Computed values

Q: What does r²SCAN+rVV10 give for Fm-3m Co(100) on P42/mnm MnF2(100)?
A: The minimum interfacial distance is 2.04 Å and the interface dipole potential is -0.96 eV.

Task: estimate the r²SCAN+rVV10 result for β-Mg2V2O7(001) with a NiAs-type RhTe(10-11) overlayer.
Answer: minimum interfacial distance 2.12 Å and interface dipole potential 0.09 eV

Task: estimate the r²SCAN+rVV10 result for tetragonal AlGaAs2(001) [zincblende (100)] with a C15 PrMg2(100) overlayer.
Answer: minimum interfacial distance 2.56 Å and interface dipole potential -1.23 eV

Task: estimate the r²SCAN+rVV10 result for trigonal B2O3(01-11) with a bcc Cr(110) overlayer.
Answer: minimum interfacial distance 1.99 Å and interface dipole potential 0.38 eV

Task: estimate the r²SCAN+rVV10 result for cubic BaSnO3(100) with an orthorhombic AuSn4(010) overlayer.
Answer: minimum interfacial distance 2.13 Å and interface dipole potential 0.23 eV

Task: estimate the r²SCAN+rVV10 result for hexagonal MoSe2(0001) with an orthorhombic NbB(001) overlayer.
Answer: minimum interfacial distance 2.65 Å and interface dipole potential -0.97 eV

Task: estimate the r²SCAN+rVV10 result for rhombohedral MgTiO3(0001) with a tetragonal WSi2(110) overlayer.
Answer: minimum interfacial distance 2.63 Å and interface dipole potential 1.11 eV

Q: What does r²SCAN+rVV10 give for trigonal GaPO4(10-10) with a rhombohedral CaPtF6(01-12) overlayer?
A: The minimum interfacial distance is 1.90 Å.

Task: estimate the r²SCAN+rVV10 result for tetragonal Ba2OTe(001) with a cubic HoTl(110) overlayer.
Answer: minimum interfacial distance 3.12 Å and interface dipole potential 1.29 eV

Q: What does r²SCAN+rVV10 give for tetragonal Na2HgO2(001) with a monoclinic Nb2Se(001) overlayer?
A: The minimum interfacial distance is 1.79 Å and the interface dipole potential is 0.02 eV.

Task: estimate the r²SCAN+rVV10 result for cubic Si(111) with a rhombohedral ZnPdF6(0001) overlayer.
Answer: minimum interfacial distance 1.60 Å

Q: What does r²SCAN+rVV10 give for trigonal Tm2O2S(0001) with an α-Ti3AlC2(0001) overlayer?
A: The minimum interfacial distance is 2.09 Å and the interface dipole potential is 2.33 eV.

Task: estimate the r²SCAN+rVV10 result for Fm-3m NiSi2(110) on F-43m TiPtGe(110).
Answer: minimum interfacial distance 2.46 Å and interface dipole potential 0.46 eV

Q: What does r²SCAN+rVV10 give for Ccce AuSn4(010) on F-43m ErAuSn(100)?
A: The minimum interfacial distance is 2.88 Å and the interface dipole potential is 0.66 eV.

Task: estimate the r²SCAN+rVV10 result for trigonal Te(10-10) with a monoclinic MoO2(10-1) overlayer.
Answer: minimum interfacial distance 2.84 Å and interface dipole potential 1.25 eV

Q: What does r²SCAN+rVV10 give for P6/mmm YSi2(10-10) on Pnma CaZrO3(010)?
A: The minimum interfacial distance is 1.76 Å and the interface dipole potential is 1.22 eV.

Task: estimate the r²SCAN+rVV10 result for cubic SrO(100) with a fcc Ni(100) overlayer.
Answer: minimum interfacial distance 2.16 Å and interface dipole potential 3.21 eV

Task: estimate the r²SCAN+rVV10 result for orthorhombic AlGaN2(010) [wurtzite (10-10)] with a cubic LaH2(111) overlayer.
Answer: minimum interfacial distance 1.67 Å and interface dipole potential -1.55 eV

Task: estimate the r²SCAN+rVV10 result for tetragonal TmOI(001) with an orthorhombic Y3Ge5(010) overlayer.
Answer: minimum interfacial distance 3.36 Å and interface dipole potential 0.52 eV

Q: What does r²SCAN+rVV10 give for Cmc21 MoP2(010) on Pmc21 InGaN2(100) [wurtzite (11-20)]?
A: The minimum interfacial distance is 1.66 Å and the interface dipole potential is 0.02 eV.

Q: What does r²SCAN+rVV10 give for cubic IrP3(100) with a cubic ScSe(100) overlayer?
A: The minimum interfacial distance is 2.67 Å and the interface dipole potential is -2.09 eV.

Q: What does r²SCAN+rVV10 give for monoclinic Al2O3(100) with a cubic ScAl3(100) overlayer?
A: The minimum interfacial distance is 2.32 Å and the interface dipole potential is 0.56 eV.

Task: estimate the r²SCAN+rVV10 result for tetragonal LuVO4(100) with a rhombohedral MoB2(01-12) overlayer.
Answer: minimum interfacial distance 1.44 Å and interface dipole potential -0.59 eV

Q: What does r²SCAN+rVV10 give for cubic CdTe(110) with a cubic Sc3InN(100) overlayer?
A: The minimum interfacial distance is 2.94 Å and the interface dipole potential is -0.39 eV.

Task: estimate the r²SCAN+rVV10 result for cubic Rb2Se(111) with an orthorhombic Cu2SnTe3(121) overlayer.
Answer: minimum interfacial distance 2.56 Å and interface dipole potential 2.56 eV

Task: estimate the r²SCAN+rVV10 result for cubic SrO(100) with a tetragonal TiAlN2(001) [rock salt (100)] overlayer.
Answer: minimum interfacial distance 1.84 Å and interface dipole potential 2.12 eV

Q: What does r²SCAN+rVV10 give for Fd-3m LuRh2(110) on F-43m AlSb(110)?
A: The minimum interfacial distance is 2.39 Å and the interface dipole potential is -0.17 eV.

Task: estimate the r²SCAN+rVV10 result for tetragonal SrMoO4(101) with a cubic TmAu(110) overlayer.
Answer: minimum interfacial distance 2.12 Å and interface dipole potential 1.68 eV

Task: estimate the r²SCAN+rVV10 result for Fm-3m ScSb(100) on I-42d CuBSe2(101).
Answer: minimum interfacial distance 2.48 Å and interface dipole potential -0.19 eV

Q: What does r²SCAN+rVV10 give for orthorhombic CaZrO3(010) with a Pu2C3-type Y2C3(100) overlayer?
A: The minimum interfacial distance is 2.23 Å and the interface dipole potential is 0.44 eV.

Q: What does r²SCAN+rVV10 give for orthorhombic InSbS3(001) with a L10 MnPt(110) overlayer?
A: The minimum interfacial distance is 2.35 Å and the interface dipole potential is -0.07 eV.

Q: What does r²SCAN+rVV10 give for tetragonal Sr4As2O(001) with a B2 VTc(100) overlayer?
A: The minimum interfacial distance is 2.58 Å and the interface dipole potential is 1.74 eV.